Relaxed structures from a DFT study of these cases:
- a 2-atom Sb cluster on TiN(111), with a full layer of F in the places of the next N
- a single Sb adatom on TiN(111), with a full layer of F in the places of the next N
- a 3-atom Sb cluster on TiN(111), with a full layer of F in the places of the next N
- a 4-atom Sb cluster on TiN(111), with a full layer of F in the places of the next N
- a 5-atom Sb cluster on TiN(111), with a full layer of F in the places of the next N
- a 6-atom Sb cluster on TiN(111), with a full layer of F in the places of the next N

They can include metastable forms and reference structures, such as a clean host or a free molecule. Learned potentials proposed many of the starting structures, and made any amorphous part.

A slab (F12N36O12Sb3Ti48, net moment 1 μB), relaxed in PBEsol with the first 48 atoms held:
111
Lattice="10.3475 0 0 -5.1737 8.9612 0 0 0 27.9" pbc="T T F"
O 1.725 0 2
O 6.898 0 2
O -0.862 1.494 2
O 4.311 1.494 2
O 1.725 2.987 2
O 6.898 2.987 2
O -0.862 4.481 2
O 4.311 4.481 2
O -3.449 5.974 2
O 1.725 5.974 2
O -0.862 7.468 2
O 4.311 7.468 2
Ti 3.449 0 2.95
Ti 8.623 0 2.95
Ti 0.862 1.494 2.95
Ti 6.036 1.494 2.95
Ti -1.725 2.987 2.95
Ti 3.449 2.987 2.95
Ti 0.862 4.481 2.95
Ti 6.036 4.481 2.95
Ti -1.725 5.974 2.95
Ti 3.449 5.974 2.95
Ti -4.312 7.468 2.95
Ti 0.862 7.468 2.95
N 0 0 4.17
N 5.174 0 4.17
N 2.587 1.494 4.17
N 7.761 1.494 4.17
N 0 2.987 4.17
N 5.174 2.987 4.17
N -2.587 4.481 4.17
N 2.587 4.481 4.17
N 0 5.974 4.17
N 5.174 5.974 4.17
N -2.587 7.468 4.17
N 2.587 7.468 4.17
Ti 1.725 0 5.389
Ti 6.898 0 5.389
Ti -0.862 1.494 5.389
Ti 4.311 1.494 5.389
Ti 1.725 2.987 5.389
Ti 6.898 2.987 5.389
Ti -0.862 4.481 5.389
Ti 4.311 4.481 5.389
Ti -3.449 5.974 5.389
Ti 1.725 5.974 5.389
Ti -0.862 7.468 5.389
Ti 4.311 7.468 5.389
N 3.449 0 6.612
N 8.623 0 6.612
N 0.862 1.494 6.612
N 6.036 1.494 6.612
N -1.724 2.987 6.612
N 3.449 2.987 6.612
N 0.863 4.481 6.612
N 6.036 4.481 6.612
N -1.724 5.974 6.612
N 3.449 5.974 6.612
N -4.311 7.468 6.612
N 0.862 7.468 6.612
Ti 2.587 1.494 7.849
Ti 7.76 1.493 7.849
Ti 0 2.988 7.85
Ti 5.174 2.987 7.849
Ti 0 5.973 7.849
Ti 5.174 5.975 7.849
Ti -2.587 7.468 7.85
Ti 2.587 7.468 7.849
Ti 0 -0.001 7.85
Ti 5.174 0.001 7.851
Ti -2.586 4.481 7.851
Ti 2.586 4.48 7.851
N 6.899 0 9.049
N 4.312 1.494 9.049
N -3.449 5.974 9.049
N 4.312 7.469 9.049
N 1.724 -0.001 9.05
N -0.862 1.493 9.052
N 1.725 2.987 9.05
N 6.898 2.987 9.05
N -0.862 4.481 9.05
N 4.311 4.48 9.052
N 1.725 5.974 9.052
N -0.862 7.468 9.052
Ti 3.449 0.002 10.124
Ti 0.865 1.494 10.124
Ti 6.036 1.493 10.125
Ti -1.726 2.987 10.124
Ti 3.449 2.983 10.124
Ti 0.861 4.48 10.124
Ti 6.036 4.482 10.125
Ti -1.726 5.973 10.124
Ti 3.451 5.977 10.124
Ti 0.864 7.469 10.125
Ti 6.035 7.466 10.124
Ti 3.448 8.96 10.125
F 0 0 11.378
F 5.173 0.001 11.38
F 2.587 1.493 11.382
F 7.761 1.494 11.38
F -0.001 2.984 11.382
F 5.174 2.987 11.379
F -2.587 4.48 11.383
F 2.59 4.48 11.379
F -0.001 5.976 11.379
F 5.173 5.974 11.382
F -2.587 7.469 11.378
F 2.587 7.467 11.383
Sb -0.705 4.369 14.654
Sb 1.802 5.711 14.694
Sb -0.403 6.781 15.821

A slab (F12N36O12Sb4Ti48), relaxed in r2SCAN+rVV10 with the first 48 atoms held:
112
Lattice="10.3475 0 0 -5.1737 8.9612 0 0 0 27.9" pbc="T T F"
O 1.725 0 2
O 6.898 0 2
O -0.862 1.494 2
O 4.311 1.494 2
O 1.725 2.987 2
O 6.898 2.987 2
O -0.862 4.481 2
O 4.311 4.481 2
O -3.449 5.974 2
O 1.725 5.974 2
O -0.862 7.468 2
O 4.311 7.468 2
Ti 3.449 0 2.95
Ti 8.623 0 2.95
Ti 0.862 1.494 2.95
Ti 6.036 1.494 2.95
Ti -1.725 2.987 2.95
Ti 3.449 2.987 2.95
Ti 0.862 4.481 2.95
Ti 6.036 4.481 2.95
Ti -1.725 5.974 2.95
Ti 3.449 5.974 2.95
Ti -4.312 7.468 2.95
Ti 0.862 7.468 2.95
N 0 0 4.17
N 5.174 0 4.17
N 2.587 1.494 4.17
N 7.761 1.494 4.17
N 0 2.987 4.17
N 5.174 2.987 4.17
N -2.587 4.481 4.17
N 2.587 4.481 4.17
N 0 5.974 4.17
N 5.174 5.974 4.17
N -2.587 7.468 4.17
N 2.587 7.468 4.17
Ti 1.725 0 5.389
Ti 6.898 0 5.389
Ti -0.862 1.494 5.389
Ti 4.311 1.494 5.389
Ti 1.725 2.987 5.389
Ti 6.898 2.987 5.389
Ti -0.862 4.481 5.389
Ti 4.311 4.481 5.389
Ti -3.449 5.974 5.389
Ti 1.725 5.974 5.389
Ti -0.862 7.468 5.389
Ti 4.311 7.468 5.389
N 3.451 0 6.623
N 8.623 0 6.629
N 0.862 1.496 6.623
N 6.035 1.493 6.624
N -1.723 2.987 6.623
N 3.448 2.987 6.629
N 0.861 4.479 6.624
N 6.035 4.482 6.623
N -1.724 5.974 6.629
N 3.451 5.975 6.623
N 0.862 7.469 6.623
N 6.035 7.466 6.624
Ti 0.007 0.002 7.872
Ti 2.584 1.488 7.879
Ti 7.758 1.5 7.878
Ti 0 2.986 7.872
Ti 5.183 2.988 7.875
Ti 2.584 4.487 7.872
Ti 7.755 4.475 7.873
Ti 0.007 5.976 7.878
Ti 5.173 5.974 7.876
Ti -2.591 7.476 7.874
Ti 2.582 7.46 7.872
Ti 0 8.96 7.87
N 1.726 0 9.057
N 6.892 0.001 9.091
N -0.86 1.5 9.088
N 4.312 1.488 9.091
N 1.718 2.986 9.092
N 6.898 2.988 9.058
N -0.858 4.476 9.092
N 4.315 4.487 9.087
N 1.725 5.976 9.056
N 6.891 5.973 9.091
N -0.858 7.473 9.087
N 4.315 7.461 9.092
Ti 8.626 0.001 10.168
Ti 0.872 1.462 10.172
Ti 6.045 1.52 10.171
Ti 3.45 2.995 10.169
Ti 8.593 2.989 10.171
Ti 0.884 4.509 10.172
Ti 6.047 4.455 10.173
Ti -1.725 5.977 10.168
Ti 3.418 5.97 10.174
Ti 0.876 7.446 10.171
Ti -4.295 7.494 10.174
Ti -1.751 8.954 10.172
F 5.174 0.001 11.392
F 2.594 1.5 11.427
F 7.758 1.483 11.431
F 0.002 2.99 11.373
F 5.164 2.985 11.437
F -2.584 4.491 11.43
F 2.593 4.472 11.44
F -0.009 5.977 11.432
F 5.174 5.975 11.387
F -2.582 7.459 11.438
F 2.591 7.477 11.432
F 5.163 8.958 11.437
Sb 9.062 1.927 14.62
Sb -0.406 4.609 14.648
Sb 1.477 2.505 14.653
Sb -0.097 2.998 16.948

A slab (F12N36O12Sb4Ti48), relaxed in r2SCAN+rVV10 with the first 48 atoms held:
112
Lattice="10.3475 0 0 -5.1737 8.9612 0 0 0 27.9" pbc="T T F"
O 1.725 0 2
O 6.898 0 2
O -0.862 1.494 2
O 4.311 1.494 2
O 1.725 2.987 2
O 6.898 2.987 2
O -0.862 4.481 2
O 4.311 4.481 2
O -3.449 5.974 2
O 1.725 5.974 2
O -0.862 7.468 2
O 4.311 7.468 2
Ti 3.449 0 2.95
Ti 8.623 0 2.95
Ti 0.862 1.494 2.95
Ti 6.036 1.494 2.95
Ti -1.725 2.987 2.95
Ti 3.449 2.987 2.95
Ti 0.862 4.481 2.95
Ti 6.036 4.481 2.95
Ti -1.725 5.974 2.95
Ti 3.449 5.974 2.95
Ti -4.312 7.468 2.95
Ti 0.862 7.468 2.95
N 0 0 4.17
N 5.174 0 4.17
N 2.587 1.494 4.17
N 7.761 1.494 4.17
N 0 2.987 4.17
N 5.174 2.987 4.17
N -2.587 4.481 4.17
N 2.587 4.481 4.17
N 0 5.974 4.17
N 5.174 5.974 4.17
N -2.587 7.468 4.17
N 2.587 7.468 4.17
Ti 1.725 0 5.389
Ti 6.898 0 5.389
Ti -0.862 1.494 5.389
Ti 4.311 1.494 5.389
Ti 1.725 2.987 5.389
Ti 6.898 2.987 5.389
Ti -0.862 4.481 5.389
Ti 4.311 4.481 5.389
Ti -3.449 5.974 5.389
Ti 1.725 5.974 5.389
Ti -0.862 7.468 5.389
Ti 4.311 7.468 5.389
N 3.452 0 6.623
N 8.623 0 6.631
N 0.861 1.496 6.624
N 6.035 1.492 6.623
N -1.722 2.986 6.623
N 3.449 2.987 6.631
N 0.862 4.478 6.623
N 6.035 4.483 6.624
N -1.724 5.974 6.631
N 3.452 5.974 6.623
N 0.861 7.47 6.624
N 6.035 7.465 6.623
Ti 5.174 0.001 7.872
Ti 2.582 1.484 7.875
Ti 7.755 1.502 7.875
Ti 0 2.987 7.871
Ti 5.184 2.987 7.873
Ti 2.582 4.49 7.875
Ti 7.756 4.471 7.875
Ti 0.011 5.973 7.875
Ti 5.174 5.974 7.872
Ti -2.592 7.476 7.873
Ti 2.583 7.46 7.873
Ti -5.163 8.96 7.875
N 1.725 -0.001 9.046
N 6.899 2.987 9.047
N 1.725 5.973 9.046
N 6.889 0 9.095
N -0.858 1.501 9.095
N 4.317 1.486 9.093
N 1.716 2.987 9.095
N -0.856 4.47 9.091
N 4.316 4.49 9.094
N 6.89 5.974 9.095
N -0.858 7.475 9.095
N 4.315 7.46 9.093
Ti 3.408 0.003 10.173
Ti 0.883 1.457 10.174
Ti 6.056 1.53 10.175
Ti 3.451 2.987 10.168
Ti 8.583 2.989 10.175
Ti 6.057 4.443 10.174
Ti 0.882 4.516 10.175
Ti -1.722 5.968 10.165
Ti 3.406 5.977 10.175
Ti 0.885 7.431 10.175
Ti -4.293 7.505 10.173
Ti 3.448 8.959 10.169
F 5.177 0 11.376
F 10.332 0.002 11.44
F 2.592 1.512 11.437
F 7.767 1.482 11.437
F 0.001 2.986 11.377
F 5.16 2.987 11.442
F -2.581 4.493 11.441
F 2.594 4.469 11.437
F -0.013 5.975 11.44
F 5.172 5.971 11.375
F -2.573 7.446 11.419
F 2.594 7.479 11.442
Sb 3.25 0.204 14.587
Sb -4.18 7.458 14.595
Sb 1.163 0.624 16.438
Sb -2.311 7.343 16.705

A slab (F12N36O12Sb4Ti48), relaxed in r2SCAN+rVV10 with the first 48 atoms held:
112
Lattice="10.3475 0 0 -5.1737 8.9612 0 0 0 27.9" pbc="T T F"
O 1.725 0 2
O 6.898 0 2
O -0.862 1.494 2
O 4.311 1.494 2
O 1.725 2.987 2
O 6.898 2.987 2
O -0.862 4.481 2
O 4.311 4.481 2
O -3.449 5.974 2
O 1.725 5.974 2
O -0.862 7.468 2
O 4.311 7.468 2
Ti 3.449 0 2.95
Ti 8.623 0 2.95
Ti 0.862 1.494 2.95
Ti 6.036 1.494 2.95
Ti -1.725 2.987 2.95
Ti 3.449 2.987 2.95
Ti 0.862 4.481 2.95
Ti 6.036 4.481 2.95
Ti -1.725 5.974 2.95
Ti 3.449 5.974 2.95
Ti -4.312 7.468 2.95
Ti 0.862 7.468 2.95
N 0 0 4.17
N 5.174 0 4.17
N 2.587 1.494 4.17
N 7.761 1.494 4.17
N 0 2.987 4.17
N 5.174 2.987 4.17
N -2.587 4.481 4.17
N 2.587 4.481 4.17
N 0 5.974 4.17
N 5.174 5.974 4.17
N -2.587 7.468 4.17
N 2.587 7.468 4.17
Ti 1.725 0 5.389
Ti 6.898 0 5.389
Ti -0.862 1.494 5.389
Ti 4.311 1.494 5.389
Ti 1.725 2.987 5.389
Ti 6.898 2.987 5.389
Ti -0.862 4.481 5.389
Ti 4.311 4.481 5.389
Ti -3.449 5.974 5.389
Ti 1.725 5.974 5.389
Ti -0.862 7.468 5.389
Ti 4.311 7.468 5.389
N 3.449 0.001 6.63
N 8.625 0 6.623
N 0.861 1.492 6.623
N 6.035 1.496 6.624
N -1.725 2.988 6.63
N 3.451 2.987 6.624
N 0.861 4.483 6.624
N 6.035 4.479 6.624
N -1.722 5.975 6.623
N 3.449 5.974 6.63
N -4.312 7.47 6.624
N 0.862 7.466 6.623
Ti 0 0.001 7.871
Ti 5.182 0 7.873
Ti 2.583 1.501 7.872
Ti 7.757 1.486 7.872
Ti 0.008 2.987 7.874
Ti 5.173 2.988 7.873
Ti -2.591 4.488 7.874
Ti 2.583 4.474 7.873
Ti 0 5.975 7.87
Ti 5.182 5.974 7.872
Ti -2.59 7.461 7.874
Ti 2.583 7.476 7.873
N 1.717 0.001 9.092
N -0.859 1.487 9.09
N 4.315 1.501 9.093
N 1.724 2.987 9.054
N 6.891 2.988 9.093
N -0.859 4.488 9.092
N 4.315 4.474 9.091
N -3.448 5.976 9.054
N 1.717 5.974 9.092
N -0.858 7.462 9.09
N 4.316 7.475 9.092
N 1.726 8.96 9.054
Ti 3.45 -0.001 10.168
Ti 8.59 0.001 10.173
Ti 0.876 1.523 10.173
Ti 6.056 1.462 10.172
Ti -1.723 2.985 10.168
Ti 3.413 2.989 10.173
Ti 0.877 4.452 10.173
Ti 6.052 4.514 10.172
Ti -1.756 5.977 10.173
Ti 3.451 5.973 10.168
Ti -4.295 7.439 10.173
Ti 0.878 7.496 10.172
F 0 0 11.384
F 2.59 1.482 11.433
F 7.77 1.503 11.436
F -0.012 2.988 11.437
F 5.174 2.988 11.369
F -2.578 4.473 11.432
F 2.589 4.494 11.434
F 0 5.975 11.385
F 5.162 5.979 11.436
F -2.581 7.479 11.436
F 2.593 7.458 11.434
F -0.011 8.958 11.435
Sb 4.367 1.571 14.611
Sb 6.801 3.001 14.61
Sb 4.346 4.394 14.611
Sb 5.172 2.989 16.917

A slab (F12N36O12Sb4Ti48), relaxed in r2SCAN+rVV10 with the first 48 atoms held:
112
Lattice="10.3475 0 0 -5.1737 8.9612 0 0 0 27.9" pbc="T T F"
O 1.725 0 2
O 6.898 0 2
O -0.862 1.494 2
O 4.311 1.494 2
O 1.725 2.987 2
O 6.898 2.987 2
O -0.862 4.481 2
O 4.311 4.481 2
O -3.449 5.974 2
O 1.725 5.974 2
O -0.862 7.468 2
O 4.311 7.468 2
Ti 3.449 0 2.95
Ti 8.623 0 2.95
Ti 0.862 1.494 2.95
Ti 6.036 1.494 2.95
Ti -1.725 2.987 2.95
Ti 3.449 2.987 2.95
Ti 0.862 4.481 2.95
Ti 6.036 4.481 2.95
Ti -1.725 5.974 2.95
Ti 3.449 5.974 2.95
Ti -4.312 7.468 2.95
Ti 0.862 7.468 2.95
N 0 0 4.17
N 5.174 0 4.17
N 2.587 1.494 4.17
N 7.761 1.494 4.17
N 0 2.987 4.17
N 5.174 2.987 4.17
N -2.587 4.481 4.17
N 2.587 4.481 4.17
N 0 5.974 4.17
N 5.174 5.974 4.17
N -2.587 7.468 4.17
N 2.587 7.468 4.17
Ti 1.725 0 5.389
Ti 6.898 0 5.389
Ti -0.862 1.494 5.389
Ti 4.311 1.494 5.389
Ti 1.725 2.987 5.389
Ti 6.898 2.987 5.389
Ti -0.862 4.481 5.389
Ti 4.311 4.481 5.389
Ti -3.449 5.974 5.389
Ti 1.725 5.974 5.389
Ti -0.862 7.468 5.389
Ti 4.311 7.468 5.389
N 3.449 0.001 6.63
N 8.625 0 6.623
N 0.862 1.492 6.623
N 6.035 1.496 6.624
N -1.725 2.988 6.63
N 3.451 2.987 6.623
N 0.861 4.483 6.624
N 6.036 4.479 6.623
N -1.722 5.974 6.623
N 3.449 5.975 6.63
N -4.313 7.47 6.624
N 0.862 7.466 6.623
Ti -0.001 0.002 7.872
Ti 2.583 1.5 7.874
Ti 7.759 1.487 7.874
Ti 0.008 2.986 7.873
Ti 5.173 2.989 7.87
Ti -2.591 4.488 7.873
Ti 2.585 4.474 7.873
Ti 0 5.976 7.873
Ti 5.181 5.973 7.874
Ti -2.589 7.461 7.873
Ti 2.583 7.475 7.872
Ti 0.007 8.96 7.873
N 1.718 0.001 9.092
N 6.9 0.001 9.058
N -0.858 1.488 9.087
N 4.315 1.499 9.092
N 1.726 2.985 9.058
N 6.892 2.99 9.091
N -0.86 4.487 9.093
N 4.314 4.475 9.086
N 1.718 5.975 9.093
N 6.898 5.973 9.058
N -0.858 7.462 9.087
N 4.314 7.475 9.092
Ti 8.595 0.005 10.173
Ti 0.872 1.521 10.173
Ti 6.052 1.47 10.171
Ti -1.721 2.982 10.169
Ti 3.423 2.991 10.171
Ti 0.878 4.451 10.172
Ti 6.043 4.507 10.171
Ti -1.755 5.981 10.171
Ti 3.452 5.971 10.169
Ti -4.296 7.442 10.173
Ti 0.875 7.496 10.171
Ti -1.723 8.956 10.169
F 0.001 0 11.389
F 5.165 0.007 11.434
F 2.593 1.486 11.428
F 7.764 1.504 11.437
F -0.01 2.987 11.436
F 5.174 2.987 11.39
F 2.595 4.487 11.434
F 7.761 4.471 11.425
F 0.001 5.974 11.375
F 5.164 5.976 11.436
F -2.585 7.479 11.436
F 2.594 7.46 11.428
Sb -1.237 4.906 14.631
Sb 1.533 5.446 14.634
Sb -0.32 7.575 14.635
Sb -0.011 5.973 16.94

A slab (F12N36O12Sb4Ti48), relaxed in r2SCAN+rVV10 with the first 48 atoms held:
112
Lattice="10.3475 0 0 -5.1737 8.9612 0 0 0 27.9" pbc="T T F"
O 1.725 0 2
O 6.898 0 2
O -0.862 1.494 2
O 4.311 1.494 2
O 1.725 2.987 2
O 6.898 2.987 2
O -0.862 4.481 2
O 4.311 4.481 2
O -3.449 5.974 2
O 1.725 5.974 2
O -0.862 7.468 2
O 4.311 7.468 2
Ti 3.449 0 2.95
Ti 8.623 0 2.95
Ti 0.862 1.494 2.95
Ti 6.036 1.494 2.95
Ti -1.725 2.987 2.95
Ti 3.449 2.987 2.95
Ti 0.862 4.481 2.95
Ti 6.036 4.481 2.95
Ti -1.725 5.974 2.95
Ti 3.449 5.974 2.95
Ti -4.312 7.468 2.95
Ti 0.862 7.468 2.95
N 0 0 4.17
N 5.174 0 4.17
N 2.587 1.494 4.17
N 7.761 1.494 4.17
N 0 2.987 4.17
N 5.174 2.987 4.17
N -2.587 4.481 4.17
N 2.587 4.481 4.17
N 0 5.974 4.17
N 5.174 5.974 4.17
N -2.587 7.468 4.17
N 2.587 7.468 4.17
Ti 1.725 0 5.389
Ti 6.898 0 5.389
Ti -0.862 1.494 5.389
Ti 4.311 1.494 5.389
Ti 1.725 2.987 5.389
Ti 6.898 2.987 5.389
Ti -0.862 4.481 5.389
Ti 4.311 4.481 5.389
Ti -3.449 5.974 5.389
Ti 1.725 5.974 5.389
Ti -0.862 7.468 5.389
Ti 4.311 7.468 5.389
N 3.449 0.001 6.624
N 8.623 -0.001 6.624
N 0.863 1.494 6.623
N 6.036 1.494 6.627
N -1.725 2.989 6.624
N 3.449 2.987 6.624
N 0.862 4.481 6.627
N 6.037 4.481 6.623
N -1.725 5.973 6.624
N 3.449 5.975 6.624
N -4.312 7.468 6.627
N 0.863 7.468 6.623
Ti -0.001 0.003 7.875
Ti 2.587 1.495 7.872
Ti 7.764 1.493 7.872
Ti -0.001 2.985 7.875
Ti 5.172 2.99 7.875
Ti -2.588 4.482 7.875
Ti 2.59 4.48 7.875
Ti -0.002 5.977 7.872
Ti 5.173 5.972 7.873
Ti -2.584 7.468 7.875
Ti 2.586 7.469 7.874
Ti -0.001 8.959 7.875
N 1.724 0.003 9.085
N -0.861 1.495 9.071
N 4.309 1.494 9.086
N 1.726 2.985 9.082
N 6.899 2.99 9.085
N -0.865 4.482 9.086
N 4.313 4.479 9.071
N -3.448 5.971 9.083
N 1.726 5.978 9.085
N -0.864 7.468 9.071
N 4.308 7.469 9.087
N 1.726 8.958 9.084
Ti 8.627 0.017 10.168
Ti 0.852 1.498 10.17
Ti 6.039 1.493 10.168
Ti 3.452 2.998 10.17
Ti 8.629 2.975 10.171
Ti 0.863 4.48 10.168
Ti 6.023 4.484 10.171
Ti -1.721 5.987 10.17
Ti 3.458 5.96 10.169
Ti -4.31 7.464 10.168
Ti 0.847 7.468 10.169
Ti -1.722 8.951 10.169
F 5.171 0.006 11.424
F 2.587 1.494 11.409
F 7.756 1.497 11.43
F 0.002 2.993 11.428
F 5.175 2.983 11.424
F -2.587 4.481 11.407
F 2.582 4.478 11.427
F -0.001 5.969 11.424
F 5.177 5.978 11.428
F -2.592 7.469 11.429
F 2.587 7.467 11.39
F -5.169 8.96 11.421
Sb 1.897 5.959 14.625
Sb 4.19 7.604 14.638
Sb 1.619 8.768 14.606
Sb 2.545 7.458 16.929

A slab (F12N36O12Sb4Ti48), relaxed in r2SCAN+rVV10 with the first 48 atoms held:
112
Lattice="10.3475 0 0 -5.1737 8.9612 0 0 0 27.9" pbc="T T F"
O 1.725 0 2
O 6.898 0 2
O -0.862 1.494 2
O 4.311 1.494 2
O 1.725 2.987 2
O 6.898 2.987 2
O -0.862 4.481 2
O 4.311 4.481 2
O -3.449 5.974 2
O 1.725 5.974 2
O -0.862 7.468 2
O 4.311 7.468 2
Ti 3.449 0 2.95
Ti 8.623 0 2.95
Ti 0.862 1.494 2.95
Ti 6.036 1.494 2.95
Ti -1.725 2.987 2.95
Ti 3.449 2.987 2.95
Ti 0.862 4.481 2.95
Ti 6.036 4.481 2.95
Ti -1.725 5.974 2.95
Ti 3.449 5.974 2.95
Ti -4.312 7.468 2.95
Ti 0.862 7.468 2.95
N 0 0 4.17
N 5.174 0 4.17
N 2.587 1.494 4.17
N 7.761 1.494 4.17
N 0 2.987 4.17
N 5.174 2.987 4.17
N -2.587 4.481 4.17
N 2.587 4.481 4.17
N 0 5.974 4.17
N 5.174 5.974 4.17
N -2.587 7.468 4.17
N 2.587 7.468 4.17
Ti 1.725 0 5.389
Ti 6.898 0 5.389
Ti -0.862 1.494 5.389
Ti 4.311 1.494 5.389
Ti 1.725 2.987 5.389
Ti 6.898 2.987 5.389
Ti -0.862 4.481 5.389
Ti 4.311 4.481 5.389
Ti -3.449 5.974 5.389
Ti 1.725 5.974 5.389
Ti -0.862 7.468 5.389
Ti 4.311 7.468 5.389
N 3.449 0 6.628
N 8.625 0.001 6.623
N 0.862 1.492 6.625
N 6.036 1.495 6.624
N -1.725 2.987 6.628
N 3.45 2.988 6.623
N 0.862 4.482 6.623
N 6.036 4.479 6.625
N -1.724 5.975 6.623
N 3.449 5.974 6.628
N -4.312 7.47 6.623
N 0.862 7.467 6.625
Ti 5.179 0.002 7.876
Ti 2.586 1.499 7.873
Ti 7.758 1.488 7.873
Ti 0.005 2.988 7.873
Ti 5.173 2.986 7.872
Ti -2.588 4.486 7.876
Ti 2.584 4.475 7.875
Ti -0.002 5.973 7.871
Ti 5.179 5.976 7.873
Ti -2.589 7.462 7.873
Ti 2.586 7.474 7.873
Ti 5.172 8.96 7.875
N 1.72 0 9.092
N 6.9 0.001 9.064
N -0.861 1.489 9.09
N 4.315 1.496 9.083
N 1.726 2.989 9.064
N 6.894 2.986 9.091
N -0.863 4.486 9.082
N 4.312 4.476 9.088
N -3.448 5.976 9.064
N 1.72 5.973 9.09
N -0.861 7.463 9.09
N 4.315 7.475 9.082
Ti 3.453 0.005 10.17
Ti 0.873 1.517 10.172
Ti 6.043 1.472 10.171
Ti -1.72 2.991 10.169
Ti 3.432 2.977 10.168
Ti 0.861 4.459 10.167
Ti 6.044 4.502 10.171
Ti -1.745 5.971 10.171
Ti 3.457 5.984 10.166
Ti 6.041 7.446 10.172
Ti 0.874 7.488 10.171
Ti 3.428 8.957 10.172
F 0.001 0.002 11.396
F 2.588 1.489 11.434
F 7.764 1.5 11.425
F -0.008 2.985 11.437
F 5.176 2.988 11.399
F 2.59 4.488 11.397
F 7.761 4.474 11.432
F 0 5.976 11.399
F 5.168 5.973 11.438
F -2.584 7.474 11.425
F 2.589 7.46 11.434
F -0.006 8.959 11.434
Sb 3.934 4.327 14.638
Sb 1.119 4.519 14.646
Sb 2.437 3.022 16.644
Sb 2.629 5.838 16.633

A slab (F12N36O12Sb4Ti48), relaxed in r2SCAN+rVV10 with the first 48 atoms held:
112
Lattice="10.3475 0 0 -5.1737 8.9612 0 0 0 27.9" pbc="T T F"
O 1.725 0 2
O 6.898 0 2
O -0.862 1.494 2
O 4.311 1.494 2
O 1.725 2.987 2
O 6.898 2.987 2
O -0.862 4.481 2
O 4.311 4.481 2
O -3.449 5.974 2
O 1.725 5.974 2
O -0.862 7.468 2
O 4.311 7.468 2
Ti 3.449 0 2.95
Ti 8.623 0 2.95
Ti 0.862 1.494 2.95
Ti 6.036 1.494 2.95
Ti -1.725 2.987 2.95
Ti 3.449 2.987 2.95
Ti 0.862 4.481 2.95
Ti 6.036 4.481 2.95
Ti -1.725 5.974 2.95
Ti 3.449 5.974 2.95
Ti -4.312 7.468 2.95
Ti 0.862 7.468 2.95
N 0 0 4.17
N 5.174 0 4.17
N 2.587 1.494 4.17
N 7.761 1.494 4.17
N 0 2.987 4.17
N 5.174 2.987 4.17
N -2.587 4.481 4.17
N 2.587 4.481 4.17
N 0 5.974 4.17
N 5.174 5.974 4.17
N -2.587 7.468 4.17
N 2.587 7.468 4.17
Ti 1.725 0 5.389
Ti 6.898 0 5.389
Ti -0.862 1.494 5.389
Ti 4.311 1.494 5.389
Ti 1.725 2.987 5.389
Ti 6.898 2.987 5.389
Ti -0.862 4.481 5.389
Ti 4.311 4.481 5.389
Ti -3.449 5.974 5.389
Ti 1.725 5.974 5.389
Ti -0.862 7.468 5.389
Ti 4.311 7.468 5.389
N 3.449 0 6.63
N 8.625 0 6.623
N 0.861 1.492 6.623
N 6.035 1.496 6.624
N -1.724 2.988 6.63
N 3.451 2.987 6.623
N 0.861 4.483 6.624
N 6.035 4.479 6.624
N -1.722 5.974 6.624
N 3.449 5.974 6.63
N -4.312 7.47 6.623
N 0.861 7.466 6.623
Ti 0 0.001 7.871
Ti 5.182 0 7.874
Ti 2.582 1.501 7.873
Ti 7.756 1.486 7.873
Ti 0.009 2.987 7.873
Ti 5.174 2.988 7.871
Ti -2.591 4.488 7.875
Ti 2.583 4.473 7.873
Ti 0 5.975 7.872
Ti 5.182 5.974 7.873
Ti -2.591 7.46 7.873
Ti 2.582 7.476 7.873
N 1.717 0 9.092
N 6.899 0.001 9.052
N -0.858 1.486 9.091
N 4.315 1.502 9.092
N 1.724 2.986 9.051
N 6.891 2.988 9.093
N -0.858 4.488 9.093
N 4.314 4.474 9.091
N -3.449 5.975 9.053
N 1.716 5.975 9.092
N -0.857 7.463 9.092
N 4.315 7.474 9.091
Ti 3.45 0.001 10.169
Ti 0.88 1.524 10.174
Ti 6.054 1.463 10.173
Ti -1.722 2.985 10.168
Ti 3.411 2.989 10.172
Ti 0.882 4.449 10.173
Ti 6.051 4.513 10.172
Ti -1.759 5.977 10.173
Ti 3.448 5.973 10.17
Ti -4.295 7.438 10.173
Ti 0.881 7.5 10.173
Ti 3.415 8.96 10.172
F 0 0 11.384
F 5.163 0.001 11.439
F 2.593 1.485 11.437
F 7.771 1.498 11.436
F -0.009 2.987 11.438
F 5.167 2.989 11.38
F 2.593 4.491 11.44
F 7.766 4.468 11.428
F 0.009 5.973 11.38
F 5.16 5.976 11.438
F -2.587 7.486 11.436
F 2.593 7.458 11.438
Sb 6.719 2.86 14.516
Sb -1.569 6.061 14.52
Sb 6.14 5.494 15.141
Sb -1.002 3.432 15.175
